{"compound": "low-density a-InGaZnO4 (ρ = 5.24 g/cm³)", "system": "O atom (of a hydroxyl; neighbours Ga at 1.88 Å (which has 4 O), In at 2.18 Å (6 O); H at 0.969 Å; 0.97 Å from the defect) at interstitial H (charge +1; as a hydroxyl; nearest metals Ga at 2.4 Å, In at 2.6 Å, Zn at 2.7 Å, Ga at 2.9 Å and Zn at 3.4 Å), 1 eV broadening, energy scale calibrated to ZnO's measured peak", "method": "LAK with a full core hole on r2SCAN geometries", "remark": "such values missed their lab check; a learned potential made the glass", "X-ray absorption onset E_onset at the O K edge (0.25 Mb criterion) [eV]": 533.65, "intensity-weighted mean energy of the O K-edge absorption (528–548 eV) [eV]": 539.39, "energy of the 1st of 3 peaks in the oxygen K-edge X-ray absorption spectrum [eV]": 535.8, "energy of the 2nd of 3 maxima in the oxygen K-edge X-ray absorption spectrum [eV]": 540.3, "oxygen K-edge NEXAFS peak position (3rd peak out of 3) [eV]": 546.4}